Calculations on the (11-20) surface of Li2NbF6 [P-31m] (9.9 Å film) with HSE06 yield a DOS near E_F (about ±0.2 eV) of 0.553 states/eV per atom. Calculations on a neutral In-on-Se antisite (site 7 of 8) in In7GaSe8 [P3m1] (48-atom cell, from the pure elements) with r2SCAN+D3(BJ) (remark: doubtful) yield a formation energy E_f of 3.33 eV. With HSE06, we obtain for a neutral Te-site vacancy (V_Te) (site 5 of 9) in Zn10STe9 [P1] (40-atom cell) a calculated largest spacing between adjacent energy levels near the Fermi level of 1.591 eV and a calculated HOMO-LUMO energy gap ΔE_HL of 1.591 eV. Calculations on Sc4Ni3Sn intermetallic [C2/m] with HSE06 yield a calculated electronic band gap of 0.00 eV. With BEEF-vdW, we obtain for ZrTi2Nb3Ni9 intermetallic [P1] (remark: doubtful: it includes the strain energy of another functional's geometry) a formation enthalpy of -0.21 eV per atom. Calculations on SrCa2Ga [P4/mmm] with r²SCAN yield a cell volume per atom of 36.0 Å3/atom. With LDA, we obtain for Ir2RhPt12 intermetallic [I4/m] a DOS near E_F (about ±0.4 eV) of 1.487 states/eV per atom. With WC, we obtain for a (101) film of Sc2Sb (about 7 Å thick, with Lu for the outermost Sc) a DOS near E_F (about ±0.2 eV) of 1.660 states/eV per atom. With PBEsol, we obtain for the (0 1 0) facet of CaYAgS3 (calcium yttrium silver sulfide) [P21/m] (7.8 Å film) an ionization energy of 5.21 eV. Calculations on La8Bi3Te4Se [R-3m] with r2SCAN+D3(BJ) yield a DOS near E_F (about ±0.4 eV) of 0.535 states/eV per atom. With SevenNet-0 (machine-learned potential), we obtain for Co2NiCu intermetallic [P3m1] a lowest zone-centre optic mode frequency (negative when imaginary) of 62.60 cm^-1. Calculations on the (010) surface of Ba2AuCu [Amm2] (4.5 Å film) with PBEsol yield a work function of 2.35 eV. Calculations on the (1 1 0) facet of WMn2Si (tungsten manganese silicide) [Fm-3m] (8.1 Å film) with HSE06 (remark: doubtful: it includes the strain energy of another functional's geometry) yield a specific surface energy of 2.15 J m⁻². With PBEsol, we obtain for the (1 0 0) facet of silver thioarsenate [I-42m] (14.1 Å film) a calculated electronic band gap of 0.70 eV. With r2SCAN+rVV10, we obtain for Li incorporated on the Ca sublattice (Li_Ca) in CaV2O5 (calcium vanadium oxide) [P21/m] (1 in 4) a substitutional energy of 3.18 eV. Calculations on Ru2CoAl3 intermetallic [P4/nmm] with HISS yield a DOS near E_F (about ±0.4 eV) of 0.319 states/eV per atom. With PET-MAD-S 1.6 (machine-learned potential), we obtain for RaFAt [P4/nmm] a G_Hill of 10.35 GPa, a Hill-averaged Young's modulus of 26.99 GPa, a C11 of 43.68 GPa, a C12 of 17.29 GPa, a C13 of 16.00 GPa and a C33 of 27.01 GPa. Calculations on Au substituting for Pt (6-fold site) in La3Pt4Ga4 [C2/m] (1 in 12) with HSE06 (remark: doubtful: it includes the strain energy of another functional's geometry) yield a substitutional energy of 1.17 eV. With HSE06, we obtain for Ba2PtAl intermetallic [R3m] (remark: doubtful: it includes the strain energy of another functional's geometry) a formation enthalpy of -0.67 eV per atom. Calculations on Zn substituting for Si (4-fold site) in IrNiSi4 [R-3m] (1 in 16) with PET-OMat-S (machine-learned potential) yield a substitutional energy of 0.37 eV. Calculations on Sb incorporated on the Si sublattice (Sb_Si) in wurtz-kesterite Ag2ZnSiS4 (1 in 4) with r2SCAN+rVV10 yield a net spin magnetic moment per cell of 1 μB and a maximum site-projected spin moment of 0.200 μB. With LDA, we obtain for a two-dimensional crystal of InSbTe3 [P2/m] (2 layers) (remark: doubtful: the k-mesh, or the interpolation on it, may be too coarse) a DOS near E_F (about ±0.2 eV) of 0.398 states/eV per atom. With HSE12, we obtain for Bi3CuSiSe7 [P63] a calculated electronic band gap of 2.18 eV. With PBEsol, we obtain for Y15TaIr12Au4 [I4mm] a DOS near E_F (about ±0.4 eV) of 0.558 states/eV per atom.